r²SCAN+rVV10 with HSE06 band edges run on P212121 BaSiO3(001) on P-421m BaTe3(101), fit 2 finished: valence offset (film less substrate) = -2.32 eV, conduction offset (film less substrate) = 2.76 eV
r²SCAN+rVV10 run on Zr(10-11) [P6_3/mmc] grown on Al5C3N(0001) [P6_3/mmc], lattice match 2 (remark: this method failed a lab check: work of separation) finished: work of separation = 2.69 J/m²
r²SCAN+rVV10 with HSE06 band edges run on HfS3(001) [P2_1/m] contacted by TmTl(110) [Pm-3m] (remark: this method failed a lab check: a barrier's change between two metals on one substrate; 4f levels left out) finished: electron barrier = 0.0825 eV, hole barrier = 1.86 eV
r²SCAN+rVV10 run on monolayer SnSe2 on VS2 finished: unrelaxed work of separation = 0.269 J/m², spacing = 3.29 Å, work function of the contact = 5.67 eV, change of vacuum level on adding the sheet = -0.165 eV
r²SCAN+rVV10 run on Co2MnSi(111) [Fm-3m] grown on InSe(0001) [P-6m2] (remark: this method failed a lab check: work of separation) finished: work of separation = 1.82 J/m²
r²SCAN+rVV10 with HSE06 band edges run on Fm-3m Pd(110) on P21/m Bi2In4S9(001) (remark: this method failed a lab check: a barrier's change between two metals on one substrate) finished: electron barrier = 0.875 eV, hole barrier = 1.43 eV
r²SCAN+rVV10 with HSE06 band edges run on film of GeTe(100) [Fm-3m] on PbTiO3(210) [P4mm] finished: valence offset (film less substrate) = 2.54 eV, conduction offset (film less substrate) = -0.0385 eV
r²SCAN+rVV10 with HSE06 band edges run on AlInAs2(001) [P-4m2] [zincblende (100)] contacted by ZrSi2(010) [Cmcm] (remark: this method failed a lab check: a barrier's change between two metals on one substrate) finished: electron barrier = 0.559 eV, hole barrier = 0.839 eV
r²SCAN+rVV10 run on Cu(100) [Fm-3m] grown on BaO(100) [Fm-3m] finished: shortest distance across = 1.99 Å, interface dipole = 2.80 eV
r²SCAN+rVV10 run on Fm-3m Pt(111) on C2/m SrBi2O4(100) (remark: this method failed a lab check: work of separation) finished: work of separation = 1.04 J/m²
r²SCAN+rVV10 run on LuMg(100) [Pm-3m] grown on InGaN2(010) [Pmc2_1] [wurtzite (10-10)] finished: shortest distance across = 2.24 Å, interface dipole = -0.589 eV
r²SCAN+rVV10 with HSE06 band edges run on film of LiBr(110) [Fm-3m] on CuInS2(110) [I-42d] finished: valence offset (film less substrate) = -2.19 eV, conduction offset (film less substrate) = 2.76 eV